Simulation summary

Compound & Space group & Theory & Remark & Alloy formation enthalpy from the P2/m parent compounds ZrSn3Se8 and ZrSn3Te8 [meV per atom] \\
\hline
ZrSn3Te7Se & Pm & HSE & doubtful: it includes the strain energy of another functional's geometry & -2.959 \\
ZrSn3TeSe7 & Pm & HSE & doubtful: it includes the strain energy of another functional's geometry & 3.122 \\